wurtzite GaN, Mn at the Ga position (Mn_Ga), charge -1, spin 5/2, about C3v symmetry, nucleus: Ga with 4 N at 1.91 to 1.96 Å, 3.18 Å from the atom with the most spin, mean of 3 alike by DD-PBE0 on HSE06 geometries -> e²qQ/h for ⁶⁹Ga -10.5 MHz, spin density integrated over the atom's Voronoi cell 0.007 electrons